DFT results

compound; symmetry; case; theory; remark; result
Au2CuSb; P4/mmm; -; HSE06; -; "density of states within about 0.2 eV of the Fermi energy 0.288 states/eV per atom; average vF 9.561 10⁵ m/s"
Ag1 Ni7; Fm-3m; -; HSE06; doubtful: the cells may be in different spin or electronic states, so their differences needn't come from the stated change; "density of states within about 0.2 eV of the Fermi energy 0.198 states/eV per atom; spin polarisation in the vicinity of the Fermi level 21.24 %; maximum site-projected spin moment 1.202 μ_B"
Cu2 Ge1 Sb2; I-42d; -; HSE06; -; density of states within about 0.2 eV of the Fermi energy 0.079 states/eV per atom
As1 Pd5 Pt1; P4/mmm; ε_biax = -1.5% in the (001) plane; PBEsol; -; "density of states within about 0.2 eV of the Fermi energy 0.711 states/eV per atom; strain energy Es 5.206 meV per atom; average in-plane stress (σxx + σyy)/2 (tensile > 0) -3.527 GPa"
Al3Se2; R-3m; -; r²SCAN; -; density of states within about 0.2 eV of the Fermi energy 0.283 states/eV per atom
BaLa2Co; R-3m; -; vdW-DF-cx; -; "density of states within about 0.2 eV of the Fermi energy 0.916 states/eV per atom; average vF 3.187 10⁵ m/s"
La4CoAg2; C2/m; at 6 GPa; optB88-vdW; -; density of states within about 0.2 eV of the Fermi energy 0.922 states/eV per atom
Co1 Cu1 Ru2 Ti4; Amm2; -; r²SCAN; -; density of states within about 0.2 eV of the Fermi energy 0.660 states/eV per atom
As3 Cs1 Mg2 Pb2; Pmmm; -; WC; -; density of states within about 0.2 eV of the Fermi energy 0.140 states/eV per atom
Ir3 Si1; I4/mcm; ε_biax = -3% in the (110) plane; vdW-DF-C09; doubtful: the average over energy may be far from the value at the Fermi level itself, and can even change the other way; density of states within about 0.2 eV of the Fermi energy 0.631 states/eV per atom
L10 TiRh; -; uniaxial strain ε = +3% along [001]; PBEsol; doubtful: the average over energy may be far from the value at the Fermi level itself, and can even change the other way; density of states within about 0.2 eV of the Fermi energy 1.208 states/eV per atom
Pb1 Se4 Zn2; I-42m; lattice fixed to that of Zn2SnSe4; PBEsol; -; "density of states within about 0.2 eV of the Fermi energy 0.089 states/eV per atom; Hill-averaged Poisson ratio 0.262; longitudinal wave speed cL in a polycrystal 3.072 km s⁻¹; aggregate shear-wave velocity VS 1.744 km s⁻¹; Debye temperature from elastic wave velocities 197.6 K"
Ni4 Pt3; Imm2; -; PBEsol; -; "density of states within about 0.2 eV of the Fermi energy 1.571 states/eV per atom; spin polarisation in the vicinity of the Fermi level -55.56 %; maximum site-projected spin moment 0.716 μ_B"
RhAg3Cu4; P2/m; -; r²SCAN; -; density of states within about 0.2 eV of the Fermi energy 0.447 states/eV per atom
Co1 Ru2 W1; Pmm2; lattice fixed to that of NbRu2Co; r²SCAN; -; density of states within about 0.2 eV of the Fermi energy 0.787 states/eV per atom
Ni4 Pd1 Ti1; F-43m; uniaxial strain ε = -2.4% along [001]; vdW-DF2; -; "density of states within about 0.2 eV of the Fermi energy 1.152 states/eV per atom; strain energy Es 4.097 meV per atom; axial stress under uniaxial loading (tensile positive) -4.111 GPa"